Computed values

Task: estimate the PBEsol result for As_Ge (site 2 of 2) in Y8Ge5S [I-4] (1 in 10).
Answer: substitution energy -0.92 eV

Task: estimate the r2SCAN+D3(BJ) result for a 2D sheet of HfZr2NbS8 [C2/m] (1 layer).
Answer: density of states within about 0.2 eV of the Fermi level 0.325 states/eV per atom

Q: What does HSE06 give for neutral W_Te (site 3 of 3) in WMo3Se5Te3 [Pm] (24-atom cell, from the pure elements) (remark: doubtful: it includes the strain energy of another functional's geometry)?
A: The formation energy is 5.42 eV.

Q: What does r2SCAN give for a (100)-oriented In2TeS4 surface [I4/m] (7.3 Å film)?
A: The surface energy is 0.22 J/m2.

Q: What does HSE12s give for a (10-11)-oriented Sn3Sb2Se6 surface [P-31m] (9.3 Å film) (remark: doubtful: this k-mesh is coarse for a metal)?
A: The electron affinity is 3.71 eV.

Task: estimate the r2SCAN result for a (11-20)-oriented MnFe2Ni surface [P3m1] (3.7 Å film) (remark: doubtful: the cells may differ in a second way, such as a distortion that only some of them made, so their differences needn't come from the stated change).
Answer: work function 3.72 eV

Task: estimate the PET-MAD-S 1.6 (machine-learned potential) result for Ga_Cu in L12-ordered Au3Cu (1 in 8).
Answer: substitution energy -0.13 eV

Task: estimate the PET-OMAD-S (machine-learned potential) result for MoIr3 [P63/mmc].
Answer: formation energy -0.34 eV/atom